DFT results

rhombohedral Sb2SSeTe in R3m | PET-MAD-S 1.6+D3(BJ) (machine-learned potential) | elastic constant C44: 19.60 GPa
WSeTe in P63mc, -0.75% biaxial strain in the (0001) plane | r2SCAN+D3(BJ) | volume: 22.5 Å³/atom